Simulation summary

Zn2SnO4 [P4122], Fe on Sn's site
functional: HSE06
remark: this charge state isn't settled
Fe–O nearest-neighbour bond length for charge +2: 1.90 Å
Δr(Fe) from the lattice site, q = +2: 0.38 Å
Fe–O nearest-neighbour bond length for charge +1: 1.81 Å
Δr(Fe) from the lattice site, q = +1: 0.01 Å
Fe–O nearest-neighbour bond length for charge 0: 1.84 Å
Δr(Fe) from the lattice site, q = 0: 0.01 Å

rutile titania, substitutional Fe impurity at the Ti site
functional: DD-RSH-CAM
remark: this charge state isn't settled
Fe–O nearest-neighbour bond length for charge +4: 1.81 Å
Δr(Fe) from the lattice site, q = +4: 0.46 Å

ordered PbZr₀.₅Ti₀.₅O₃ [R3m, #160], substitutional Fe impurity at the Zr site
functional: r2SCAN
Fe–O nearest-neighbour bond length for charge +1: 1.79 Å
Δr(Fe) from the lattice site, q = +1: 0.19 Å
Fe–O nearest-neighbour bond length for charge -1: 1.90 Å
Δr(Fe) from the lattice site, q = -1: 0.16 Å
Fe–O nearest-neighbour bond length for charge -2: 1.98 Å
Δr(Fe) from the lattice site, q = -2: 0.10 Å

Aurivillius-phase SrBi2Ta2O9 [Cmc21], Fe on Ta's site
functional: r2SCAN
remark: this charge state isn't settled
Fe–O nearest-neighbour bond length for charge +3: 1.75 Å
Δr(Fe) from the lattice site, q = +3: 0.32 Å
Fe–O nearest-neighbour bond length for charge +2: 1.79 Å
Δr(Fe) from the lattice site, q = +2: 0.37 Å